half-Heusler TiPtGe in F-43m, No. 216, (110) biaxial strain, ε = +1.5% | optB86b-vdW | volume: 18.0 Å^3/atom